- Pt3B2S6 (#175), temperature: 300: Boltzmann equation in PET-MAD, on a structure that the potential relaxed and DFT didn't wave-like tunneling fraction of κL at 300 K from the Boltzmann transport equation with a machine learning potential 0.51 %, four-phonon scattering rate normalized to the total rate for heat-carrying phonons at 300 K (BTE with MLP force constants) 9.4 %, phonon mean-free-path at a normalised accumulated thermal conductivity of 0.5 at 300 K (Peierls–Boltzmann equation, ML interatomic potential) 77.0 nm, BTE-calculated a-axis lattice thermal conductivity κL at T = 300 K using a machine learning potential (MLP) 2.29 W m⁻¹ K⁻¹, phononic thermal conductivity κph parallel to the crystallographic b axis at 300 K from the BTE with a machine learning potential (MLP) 2.29 W m⁻¹ K⁻¹, κL along c at 300 K (MLIP-BTE) 39.99 W m⁻¹ K⁻¹
- Cu3InO6 (#65): r2SCAN+U largest atomic magnetic moment 0.94 μ_B, magnetic polarization J 0.00 T, energetic preference for ferromagnetism over the lowest-lying alternative ordering -26 meV per magnetic atom
- strontium metaborate (#193): HSE06 hybrid DFT theoretical minimum vertical gap between the valence and conduction bands 5.76 eV
- ZnHf2Zr3Ta2O16 (#2): HSE06 hybrid DFT theoretical electronic band gap 4.58 eV
- Ga4GeTe2Se2 (C2): r2SCANh V/N 26.9 A^3/atom
- Si8BC8P (P3m1): HSE06 with spin-orbit coupling where it matters, at 300 K HSE06 hole DOS mass 1.00 m0
- BiAlSe2 (C2/c): r2SCAN+rVV10 theoretical electronic band gap 0.00 eV
- Ta2O3F3 (I213), (301) surface: r2SCAN meta-GGA E_surf 0.81 J/m²